Within DFT-PBEsol, the (001) facet of CoNiSi2 (P21) (film 8.8 angstroms in thickness) is found to have a specific surface energy of 1.55 J/m^2.

Mg-site Bi (Bi_Mg) (site 1 of 2) in ordered MgSn0.5Si0.5N2 (I-4) (1 in every 8 substituted) was studied in DFT-PBEsol, where its substitution energy equals 5.14 eV.

The (010) surface of HfTiSi2 (P21/m) (9.3 Å film) was studied in DFT-PBE, where its work function φ equals 3.72 eV.

Within PBE+D3, a neutral In vacancy in corundum-type In2O3 (R-3c) (30-atom cell) is found to have a cell spin magnetic moment of 3 Bohr magnetons and a highest spin moment of any atom of 0.559 Bohr magnetons.

Within r2SCAN+rVV10, MoCrO5S (Pm) (remark: doubtful) is found to have a harmonic average of the effective mass of holes over crystal directions of 2.018 m0.

BaPtP (P213) was studied in DFT (r2SCAN), where its electronic density of states near the Fermi level (within about 0.4 eV) equals 0.376 states/eV per atom.

The (100) facet of ordered In0.8Ga0.2As (Imm2) (film 8.6 angstroms in thickness) was studied in HSE06+D3(BJ)-ATM, where its valence band maximum below the vacuum level equals 5.33 eV.

A substitutional Ag atom (Ag_Sc) in face-centered cubic Sc (1 in every 27 substituted) was studied in PET-OMAD-S (machine-learned potential), where its substitution energy equals -0.24 eV.